[r²SCAN+rVV10] GaAlSb2 (P-4m2, tetragonal), substitutional titanium on the gallium site, an ordered alloy: Bader charge of the Ti atom in charge state +1 = 1.37 e, Bader charge of the Ti atom in charge state 0 = 1.31 e, Bader charge of the Ti atom in charge state -1 = 1.16 e